DFT results

formula; symmetry; system; functional; result
Ag2BeSiTe4; No. 121; -; r2SCAN; computed band gap 0.41 eV
Nb9AsO25; P4/n; -1.5% uniaxial strain along [110]; HSEsol; computed smallest direct gap 3.835 eV
GdH3; P63/mmc; -1% biaxial strain in the (0001) plane; PBEsol; "density of states within about 0.2 eV of the Fermi level 0.039 states/eV per atom; spin polarisation near the Fermi level 31.09 %; largest spin moment on one atom 6.798 μB; energy relative to the unstrained cell 1.829 meV/atom; mean in-plane stress, positive in tension -2.712 GPa"
Ga4Ni2ScLu; No. 38; -; PBEsol; density of states within about 0.2 eV of the Fermi level 0.377 states/eV per atom